Computed values

PtIn8O8 (Fm-3m) | DFT (r2SCAN) | density: 7.64 g cm⁻³ | signed distance to the hull of all other phases (positive above): -12 meV atom⁻¹ | crystal binding energy relative to isolated atoms: 4.37 eV atom⁻¹
Si(CH2)–Si dimer terminated by H2N on the left and NH2 on the right | VASP (PBE, half hole) | Si 2p binding energy shift of the left atom: 0.51 eV | ΔBE(Si 2p, right atom): 0.56 eV